r²SCAN+rVV10 run on free-standing monolayer MoS2 (2H) under 4% biaxial tension (remark: such values missed their lab check) finished: valence-band-maximum energy with respect to the vacuum level = -5.90 eV
r²SCAN+rVV10 run on a free-standing (111) film of 8 cation layers cut from monoclinic (P21/c) HfO2, bare (remark: the same calculation in HSE06 missed its lab check; the k-mesh can miss a band edge) finished: bulk-referenced ionization potential (average of the two surfaces) = 7.39 eV
ωB97M-V//ωB97X-D3(BJ) run on gas-phase dissociation Rh(acac)2⁺ → Rh(acac) + acac⁺ (rearranged), acac: acetylacetonato (remark: not checked against measurements; a ground state's spin is unsure; spin-contaminated) finished: ΔE_diss(0 K) = 4.70 eV
r²SCAN run on Mn substituting for Cu at the (101)[010] symmetric tilt grain boundary in θ-CuAl2, number of solute atoms per unit GB area = 4.34 nm⁻² (remark: a lower structure of the clean boundary exists; the solute's site lies off the boundary plane) finished: nearest-neighbor Mn-Cu distance (shortest) = 2.42 angstrom, nearest-neighbor Mn-Al distance (shortest) = 2.44 angstrom, Bader charge on the manganese solute = -2.09 e, expansion normal to the boundary relative to the clean boundary = 0.13 angstrom
LAK on r²SCAN geometries run on indium gallium oxide (amorphous, 3 In per 1 Ga), O atom (bonded to 3 Ga at 1.85 to 2.14 Å), quenched structure 4, no defects (remark: such values missed their lab check; a learned potential made the glass) finished: NQCC C_Q for ¹⁷O = 3.70 MHz
DD-PBE0 on r²SCAN geometries run on an extra Ga atom in borosilicate glass with four B to 15 Si, charge 0, mean over cells' lowest sites (remark: not checked against measurements; the glass is a bond-switching model) finished: E_sol (ref. free Ga atom) = -0.07 eV
PBEsol run on monoclinic (P21/c) ZrO2 with Ga on 3.12% of the cation sites and Nb on 3.12% of the cation sites, stress-free, one quasi-random Zr30GaNbO64 cell finished: mean static dielectric constant at fixed strain = 21.1, lowest principal static dielectric constant at constant strain = 17.3, intermediate principal value of the clamped static dielectric tensor = 22.0, maximum principal value of the clamped static dielectric tensor (constant strain) = 24.0
rev-vdW-DF2 run on the reaction RhCp(CO)2* → Rh(CO)2* + (Cp)* on Rh(111) precovered with 5.1 H per nm², 1.57 nm² cell (remark: this method missed its lab check on clean surfaces' barriers; only an estimate, as no saddle converged; DFT didn't follow the whole path) finished: activation energy (Ea) relative to the adsorbed reactant state = 0.53 eV, transition-state energy relative to the gas-phase reactant = -2.60 eV